Calculated properties

Compound & Symmetry & System & Method & Result \\
\hline
TaMoN & P4/nmm & Mo-site Sb, x_Sb = 25% & r2SCAN & average DOS within approximately ±0.4 eV of the Fermi level 0.370 states/eV per atom \\
CaTi2Ga4 & I4/mmm & - & r2SCAN & average DOS within approximately ±0.4 eV of the Fermi level 0.711 states/eV per atom; G$_{H}$ 51.61 GPa; Hill-averaged Young's modulus 129.7 GPa; c$_{11}$ 150.1 GPa; c$_{12}$ 64.70 GPa; c$_{13}$ 67.70 GPa \\
CsUCuSe$_{3}$ & Cmcm & neutral Se vacancy (4-fold site), 36 atoms per supercell & PBEsol & average DOS within approximately ±0.4 eV of the Fermi level 1.088 states/eV per atom; spin polarisation near the Fermi level 96.61 %; M$_{tot}$ per cell 14 μB; largest atomic spin magnetic moment 2.207 μB \\
HfZrNbVN$_{4}$ & P1 & - & r2SCAN+rVV10 & average DOS within approximately ±0.4 eV of the Fermi level 0.248 states/eV per atom \\
RbVSe$_{2}$ & Fddd & neutral Rb vacancy, 32 atoms per supercell & PBEsol & average DOS within approximately ±0.4 eV of the Fermi level 0.560 states/eV per atom; spin polarisation near the Fermi level -18.56 %; M$_{tot}$ per cell 4.987 μB; largest atomic spin magnetic moment 0.885 μB \\
BaNiRuGe$_{2}$ & I-4m2 & neutral Ge on the Ni site, 25 atoms per supercell & HSE06 & average DOS within approximately ±0.4 eV of the Fermi level 0.380 states/eV per atom \\
Li$_{2}$CuAs & P-3m1 & Li-site Na, 1-in-36 replacement & r2SCAN & average DOS within approximately ±0.4 eV of the Fermi level 0.061 states/eV per atom \\
Ta$_{2}$Ti$_{3}$C$_{5}$ & R-3m & C-site Ge (next to 6 Ti), 1-in-20 replacement & r2SCAN & average DOS within approximately ±0.4 eV of the Fermi level 0.271 states/eV per atom \\
Y5Rh2Pd & Fmmm & neutral Rh-on-Y antisite (9-fold site), 32-atom cell & HSE06 & average DOS within approximately ±0.4 eV of the Fermi level 0.643 states/eV per atom \\
MgY$_{2}$N & P6$_{3}$/mmc & neutral Y on the Mg site, 32 atoms per supercell & optB88-vdW & average DOS within approximately ±0.4 eV of the Fermi level 0.872 states/eV per atom \\
ZrNiCuSi2 & I-4m2 & - & HSEsol & average DOS within approximately ±0.4 eV of the Fermi level 0.213 states/eV per atom \\
Ti$_{3}$Nb$_{3}$Ge$_{4}$ & C2 & Ge-site Si (site 1 of 3), 1-in-12 replacement & HSE06 & average DOS within approximately ±0.4 eV of the Fermi level 0.292 states/eV per atom \\
NiSeS & P2$_{1}$3 & - & HSE06 & average DOS within approximately ±0.4 eV of the Fermi level 0.535 states/eV per atom \\
Ta$_{2}$TiSi$_{2}$C$_{5}$ & P3m1 & C-site Ge (next to 4 Si), 1-in-15 replacement & HSE06 & average DOS within approximately ±0.4 eV of the Fermi level 0.196 states/eV per atom \\
Zr3N2 & Immm & neutral N vacancy, 35-atom cell & r2SCAN & average DOS within approximately ±0.4 eV of the Fermi level 0.444 states/eV per atom \\
TiNb$_{2}$Sb & P4$_{2}$/mmc & - & optPBE-vdW & average DOS within approximately ±0.4 eV of the Fermi level 1.105 states/eV per atom \\
Ca$_{2}$Pd$_{2}$Cu$_{4}$P$_{5}$ & I4/mmm & neutral Ca vacancy, 26 atoms per supercell & HSE06 & average DOS within approximately ±0.4 eV of the Fermi level 0.267 states/eV per atom \\
SnGe3 & R3m & neutral Ge vacancy (site 4 of 6), 32-atom cell & r2SCAN & average DOS within approximately ±0.4 eV of the Fermi level 0.168 states/eV per atom \\
Hf2Ti3Nb3C4 & P3m1 & P substituting for C (site 3 of 4), 1 in 16 & r2SCAN+rVV10+SOC & average DOS within approximately ±0.4 eV of the Fermi level 0.627 states/eV per atom \\
Pt$_{3}$NiAl$_{2}$ & C2/m & Pt-site Ir (next to 6 Al, 2 Ni and 4 Pt), 1-in-18 replacement & SOGGA & average DOS within approximately ±0.4 eV of the Fermi level 0.434 states/eV per atom \\
RuSn$_{5}$Pb$_{3}$ & P-62m & - & HISS & average DOS within approximately ±0.4 eV of the Fermi level 0.440 states/eV per atom \\
Ni$_{6}$BSn$_{2}$ & Fm-3m & neutral Ni vacancy, 36 atoms per supercell & MGGAC & average DOS within approximately ±0.4 eV of the Fermi level 0.542 states/eV per atom \\
Ru$_{5}$AuGa$_{6}$ & Immm & neutral Ru vacancy (site 1 of 3), 24 atoms per supercell & r2SCAN & average DOS within approximately ±0.4 eV of the Fermi level 0.412 states/eV per atom \\
Sr$_{2}$Pd$_{4}$GeAs$_{3}$ & P-4m2 & neutral Pd vacancy (site 1 of 3), 30 atoms per supercell & HSE06 & average DOS within approximately ±0.4 eV of the Fermi level 0.422 states/eV per atom \\